[HSE06] Cu4Cd2Si2Te3S5 in Pm, #6: excess enthalpy over a mechanical mixture of Pmn21 Cu2CdSiS4 and Pmn21 Cu2CdSiTe4 = 56.65 meV per atom
[HSE06] Cu2CdSiTe3S in Pc, #7: excess enthalpy over a mechanical mixture of Pmn21 Cu2CdSiS4 and Pmn21 Cu2CdSiTe4 = 27.69 meV per atom